rev-vdW-DF2 run on RbLi2YCl6 (space group R-3), (11-20) surface, 13.0 Å film (remark: doubtful: it includes the strain energy of another functional's geometry) finished: E_surf = 0.3 J m-2
PET-OMat-S (machine-learned potential) run on rhombohedral EuFO (0001) surface, film 6.4 angstroms in thickness finished: E_surf = 0.8 J m-2
DFT (LDA) run on ScWN3 (space group P21/m), (001) surface, 15.0 Å film (remark: doubtful: it includes the strain energy of another functional's geometry) finished: E_surf = 1.2 J m-2
PET-OMat-S (machine-learned potential) run on Ge2MgSrZn2 (11-20) surface (space group P-3m1, trigonal), film 8.6 angstroms in thickness finished: E_surf = 0.5 J m-2
DFT-HSE06 run on Ti2TaFe (space group P4/mmm), (110) surface, 6.3 Å film (remark: doubtful: it includes the strain energy of another functional's geometry) finished: E_surf = 2.5 J m-2
DFT-HSE06 run on Ag2Br4Pb (010) surface (space group C2/m, monoclinic), film 11.2 angstroms in thickness (remark: doubtful: it includes the strain energy of another functional's geometry) finished: E_surf = 0.1 J m-2
DFT-PBEsol run on Ir2TaZr (110) surface (space group P4/mmm, tetragonal), film 6.3 angstroms in thickness finished: E_surf = 2.6 J m-2
DFT (LDA) run on AgNiSc2 (110) surface (space group P4/mmm, tetragonal), film 6.7 angstroms in thickness (remark: doubtful: it includes the strain energy of another functional's geometry) finished: E_surf = 1.4 J m-2
vdW-DF-cx run on rock salt InSe (001) surface, film 17.4 angstroms in thickness (remark: doubtful: it includes the strain energy of another functional's geometry) finished: E_surf = 0.4 J m-2
DFT-r2SCAN run on K2IrO4 (space group C2/m), (001) surface, 11.6 Å film finished: E_surf = 0.4 J m-2
PET-OMAD-S+D3(BJ) (machine-learned potential) run on Cd3ZnS3Te (space group P3m1), (11-20) surface, 8.3 Å film finished: E_surf = 0.4 J m-2
DFT-PBEsol run on Hf3RhPd2Al3 (space group P-62m), (10-10) surface, 18.6 Å film finished: E_surf = 2.2 J m-2
DFT-HSE06 run on In3Pd2 (100) surface (space group P4/mbm, tetragonal), film 10.9 angstroms in thickness (remark: doubtful: it includes the strain energy of another functional's geometry) finished: E_surf = 0.9 J m-2
r2SCAN+D3(BJ)-ATM run on LaPdSi (space group I41md), (110) surface, 12.0 Å film finished: E_surf = 1.3 J m-2
DFT (LDA) run on MgScCu2Ga2 (space group P-3m1), (11-20) surface, 6.4 Å film (remark: doubtful: it includes the strain energy of another functional's geometry) finished: E_surf = 1.6 J m-2
DFT-r2SCAN run on Hf2TiRh3 (space group P4/mmm), (110) surface, 8.7 Å film finished: E_surf = 1.7 J m-2